Simulation summary

optB88-vdW run on Nb2Mo3Si10 in Fmmm, no. 69, (010) slab, 8.0 Å thick layer finished: density of electronic states g(E) within roughly 0.2 eV on either side of the Fermi level = 0.471 states/eV per atom
r²SCAN+D3(BJ)-ATM run on TaNb4Cu4Si4 in I4/m, no. 87, neutral Nb monovacancy (V_Nb), simulation box of 26 atoms finished: density of electronic states g(E) within roughly 0.4 eV on either side of the Fermi level = 0.385 states/eV per atom
r2SCAN run on SrMg5In6 in Cmmm, no. 65, (010) slab, 21.2 Å thick layer finished: surface energy per unit area = 0.74 J m-2
PET-OMat-S (machine-learned potential) run on TiWCo6Al4 in Pmmm finished: elastic Debye temperature θD = 451.3 K